Computed values

At the r2SCAN-D4//ωB97X-D3(BJ) level, the gas-phase reaction e + WSF3 → WF3 + S⁺ + 2e (remark: not checked against measurements; a ground state's spin is unsure) shows a thermodynamic threshold (T = 0 K) of 15.65 eV.

At the DD-r2SCAN level, a gallium substitutional on silicon (GaSi) in low quartz (SiO2) (spin magnetic moments of 2 and 1 μB in charge states +1 and 0, respectively, metastable in charge state 0) (remark: from an extrapolated curve; such barriers missed their lab check, and real ones can be far lower) shows a hole capture barrier Eb (classical, CCD, initial charge state q = 0) of 0.03 eV.

At the PBEsol (partly with r2SCAN force constants) + T-matrix and Boltzmann transport level, a magnesium substitutional on silicon (MgSi) in 4H-SiC (4H polytype, quasicubic silicon site, -2 charge state, defect density 1 × 10²⁰ cm⁻³, without phonon-electron scattering, orientational average) (remark: the same calculation in r2SCAN missed its lab check on dopants that give free carriers; the defect's scattering is probably a little low) shows a phonon thermal conductivity at 300 K with defect-induced force-constant changes but no mass difference of 278 W/(m·K).

According to r2SCAN on r2SCAN+rVV10 geometries, an S atom (in C6H13S; bonded to C, and to 3 Mo of the surface) of reacted HexSH (split into C6H13S (on Mo) and H (on Mo)) on O(2×1)/Mo(110) with threefold-hollow adsorption at θ_O = 0.5 (θ = 0.89 nm⁻²) (remark: other products may be lower) has a Bader charge on S in the ground state of -0.50 e, a QTAIM charge of S in the presence of the core hole, including the hole's charge of -0.42 e and a number of electrons gained by the adsorbate on core-hole formation from Bader analysis, which overestimates the charge transfer of 0.78.

According to rev-vdW-DF2, AlMe3 adsorbed on bare TiN(100) (coverage 0.86 per nm², intact) has a shortest bond length between an Al atom of the adsorbate and an N atom of the surface of 1.96 Å.

At the CCSD(T)//ωB97X-D3(BJ) level, the gas-phase ion-pair formation e⁻ + XeF3 → XeF2⁺ + F⁻ + e⁻ (remark: not checked against measurements) shows a thermodynamic threshold (T = 0 K) of 9.04 eV.

At the r2SCAN+rVV10 level, one Hf atom on free-standing monolayer graphene with three missing atoms forming a trivacancy (at the energy maximum along the penetration reaction coordinate) shows an atom–sheet distance, measured from the sheet's mid-plane of 0.01 Å, a net atomic charge of Hf from Bader analysis of 2.16 e, a Hirshfeld spin moment of Hf of 0.00 μB, a total spin moment M_tot of 0 μB, a closest Hf–C distance of 2.08 Å and an E_def(sheet) of 2.74 eV.

At the scalar-relativistic r2SCAN level, an isolated pair of neutral Mo and Ta atoms (lowest electronic state found) shows a highest occupied molecular orbital energy at a separation of 1.4 Å of -3.32 eV, a highest occupied molecular orbital energy at a separation of 1.5 Å of -3.59 eV, a highest occupied molecular orbital energy at a separation of 1.6 Å of -3.91 eV, a highest occupied molecular orbital energy at a separation of 1.8 Å of -4.26 eV and a highest occupied molecular orbital energy at a separation of 2 Å of -3.94 eV.

At the HSE06 level, wurtzite AlN with 25% Sr and 25% Zr on the cation sublattice (cell and ions relaxed to zero stress, one Al24Sr12Zr12N48 SQS cell, single ferroelectric domain) (remark: not checked against measurements) shows a piezoelectric modulus e33 of 1.86 C m⁻², a piezoelectric modulus e31 of -0.42 C m⁻², a piezoelectric modulus e15 of -0.32 C m⁻² and an e31,f of -1.69 C m⁻².

According to HSE06, an N atom (bonded to 2 Si at 1.71 to 1.73 Å and 1 Al at 1.89 Å; 0.2 Å into the amorphous Al2O3 from the interface) in a stack of amorphous Al2O3/amorphous Si3N4 heterostructure (remark: one small model of the interface) has a N IAO charge (ground state) of -1.13 e.

According to PBEsol on r2SCAN geometries, dissolved Co in RuTi [Pm-3m] (rich limits set by the pure elements or spontaneous vacancies, ignoring other compounds) (remark: the same calculation in r2SCAN missed its lab check; this route is in doubt) has an equilibrium Ea for Ru-vacancy-assisted diffusion from the ground-state site, Ru-rich of 6.87 eV, an activation energy for Ti-vacancy-mediated diffusion at equilibrium under Ru-rich conditions, referenced to the most stable site of 5.08 eV, an activation energy for Ru-vacancy-mediated diffusion at equilibrium under Ti-rich conditions, referenced to the most stable site of 5.23 eV and an equilibrium Ea for Ti-vacancy-assisted diffusion from the ground-state site, Ti-rich of 9.49 eV.

At the LAK on r2SCAN geometries level, a Ga atom (bonded to 4 O at 1.77 to 1.94 Å) in amorphous InGaZnO4 cooled from the melt at 3 K/ps (quenched sample no. 7, free of defects) (remark: such values missed their lab check; a learned potential made the glass) shows a C_Q (e²qQ/h) of ⁷¹Ga of 27.1 MHz.